Computed values

According to HSE06@PBE, a sheet of monoclinic SSeW (No. 8) (layer number N = 1) has an electron affinity of 3.3 eV.
At the PET-OMAD-S (machine-learned potential) level, vacancy-ordered double perovskite Br<sub>6</sub>Cs<sub>2</sub>Pt shows a ΔE<sub>f</sub> of -1.2 eV atom⁻¹.
At the GGA-PBEsol level, a (010) slab of sinoite (N<sub>2</sub>OSi<sub>2</sub>) (thickness t = 5.5 Å) shows a calculated VBM–CBM gap of 2.9 eV.
At the r²SCAN level, the (010) surface of ZnGeN2 (P21/c) (9.6 Å film) shows a calculated lowest direct bandgap of 1.813 eV. Experimentally, bulk ZnGeN2 (Pna21) has a band gap of 3.2 eV.
At the r²SCAN level, a neutral Ta-on-Al antisite (site 2 of 3) in TaNbAl6 (Cmmm) (32-atom cell) shows a density of states within about 0.4 eV of the Fermi energy of 0.235 states/eV per atom.
According to PBE+D3(BJ), a sheet of orthorhombic O<sub>4</sub>Sn<sub>3</sub>Zn (No. 38) (layer number N = 1) has a ΔE<sub>f</sub> of -1.2 eV atom⁻¹.
According to EAM (force field), cubic TiW<sub>3</sub> (No. 225) has a volume of 16 A^3/atom.
At the HSE06@PBE level, a sheet of tetragonal GeO (No. 129) (5-layer-thick film) shows an ionisation energy of 5.3 eV.